{"formula": "cubic trinickel silicide", "sg": "Pm-3m, No. 221", "case": "C trapped at a vacancy of Si, nearest neighbors of C: 4 Ni", "xc": "PBEsol on rescaled r²SCAN geometries", "remark": "not checked against measurements", "interstitial C–vacancy binding energy without zero-point correction (positive = attractive) [eV]": 0.82, "C–vacancy binding energy (relative to interstitial C, positive for attraction, with r2SCAN ZPE correction) [eV]": 0.87}
{"formula": "hexagonal tantalum nitride", "sg": "P-6m2, No. 187", "case": "C trapped at a vacancy of Ta, C coordinated to 1 N, host N in off-lattice positions", "xc": "RPBE on rescaled r²SCAN geometries", "remark": "not checked against measurements", "interstitial C–vacancy binding energy without zero-point correction (positive = attractive) [eV]": 2.62, "C–vacancy binding energy (relative to interstitial C, positive for attraction, with r2SCAN ZPE correction) [eV]": 2.60}
{"formula": "Pd", "sg": "Fm-3m", "case": "C trapped at a vacancy, C next to 5 Pd", "xc": "PBEsol on rescaled r²SCAN geometries", "remark": "not checked against measurements; run without spin, though r2SCAN would give the crystal moments; a site further from the vacancy may bind it more", "interstitial C–vacancy binding energy without zero-point correction (positive = attractive) [eV]": 0.02, "C–vacancy binding energy (relative to interstitial C, positive for attraction, with r2SCAN ZPE correction) [eV]": 0.01}
{"formula": "tetragonal dititanium nitride", "sg": "P4_2/mnm, No. 136", "case": "C trapped at a vacancy of Ti, 6 Ti and 1 N around the carbon atom", "xc": "RPBE on rescaled r²SCAN geometries", "remark": "not checked against measurements; the lowest interstitial has a host atom off its site, which may take a high barrier to reach; in the undisturbed crystal it would dissolve less, bind to vacancies much more strongly and perhaps move faster", "interstitial C–vacancy binding energy without zero-point correction (positive = attractive) [eV]": 0.15, "C–vacancy binding energy (relative to interstitial C, positive for attraction, with r2SCAN ZPE correction) [eV]": 0.15}
{"formula": "CoAl", "sg": "Pm-3m", "case": "C trapped at a vacancy of Al, C next to 4 Co and 1 Al", "xc": "RPBE on rescaled r²SCAN geometries", "remark": "not checked against measurements; run without spin, though r2SCAN would give the crystal moments", "interstitial C–vacancy binding energy without zero-point correction (positive = attractive) [eV]": 2.08, "C–vacancy binding energy (relative to interstitial C, positive for attraction, with r2SCAN ZPE correction) [eV]": 2.11}
{"formula": "cubic purple plague", "sg": "Fm-3m, No. 225", "case": "C trapped at a vacancy of Al, C adjacent to 4 Al and 1 Au, with off-site displacement of host Au", "xc": "PBEsol on rescaled r²SCAN geometries", "remark": "not checked against measurements", "interstitial C–vacancy binding energy without zero-point correction (positive = attractive) [eV]": 1.48, "C–vacancy binding energy (relative to interstitial C, positive for attraction, with r2SCAN ZPE correction) [eV]": 1.50}
{"formula": "cubic cobalt monosilicide", "sg": "P2_13, No. 198", "case": "C trapped at a vacancy of Co, 2 Co and 4 Si around the carbon atom", "xc": "PBEsol on rescaled r²SCAN geometries", "remark": "not checked against measurements", "interstitial C–vacancy binding energy without zero-point correction (positive = attractive) [eV]": 0.77, "C–vacancy binding energy (relative to interstitial C, positive for attraction, with r2SCAN ZPE correction) [eV]": 0.79}
{"formula": "cubic platinum", "sg": "Fm-3m, No. 225", "case": "C trapped at a vacancy, nearest neighbors of C: 5 Pt", "xc": "r²SCAN+rVV10 on rescaled r²SCAN geometries", "remark": "not checked against measurements; run without spin, though r2SCAN would give the crystal moments", "interstitial C–vacancy binding energy without zero-point correction (positive = attractive) [eV]": 0.19, "C–vacancy binding energy (relative to interstitial C, positive for attraction, with r2SCAN ZPE correction) [eV]": 0.21}
{"formula": "orthorhombic titanium disilicide", "sg": "Fddd, No. 70", "case": "C trapped at a vacancy of Si, 3 Si and 1 Ti around the carbon atom", "xc": "RPBE on rescaled r²SCAN geometries", "remark": "not checked against measurements", "interstitial C–vacancy binding energy without zero-point correction (positive = attractive) [eV]": 1.36, "C–vacancy binding energy (relative to interstitial C, positive for attraction, with r2SCAN ZPE correction) [eV]": 1.37}
{"formula": "hexagonal titanium", "sg": "P6_3/mmc, No. 194", "case": "C trapped at a vacancy, nearest neighbors of C: 6 Ti", "xc": "RPBE on rescaled r²SCAN geometries", "remark": "not checked against measurements; a site further from the vacancy may bind it more", "interstitial C–vacancy binding energy without zero-point correction (positive = attractive) [eV]": -0.01, "C–vacancy binding energy (relative to interstitial C, positive for attraction, with r2SCAN ZPE correction) [eV]": -0.01}
{"formula": "TiAl", "sg": "P4/mmm", "case": "C trapped at a vacancy of Al, C next to 4 Ti and 1 Al", "xc": "RPBE on rescaled r²SCAN geometries", "remark": "not checked against measurements; run without spin, though r2SCAN would give the crystal moments", "interstitial C–vacancy binding energy without zero-point correction (positive = attractive) [eV]": 0.20, "C–vacancy binding energy (relative to interstitial C, positive for attraction, with r2SCAN ZPE correction) [eV]": 0.21}
{"formula": "cubic AlOs", "sg": "Pm-3m, No. 221", "case": "C trapped at a vacancy of Al, 4 Os and 1 Al around the carbon atom", "xc": "PBEsol on rescaled r²SCAN geometries", "remark": "not checked against measurements; the lone vacancy reconstructs, with one Os atom moved from its own site to a site of Al", "interstitial C–vacancy binding energy without zero-point correction (positive = attractive) [eV]": 0.75, "C–vacancy binding energy (relative to interstitial C, positive for attraction, with r2SCAN ZPE correction) [eV]": 0.77}